Simulation summary

W2Mn3CoGa2 (I4mm) by r²SCAN (remark: doubtful: the cell and its end members may not have kept one structure) -> enthalpy of mixing ΔH_mix from the P4/mmm end members WCo2Ga and WMn2Ga 89.59 meV per atom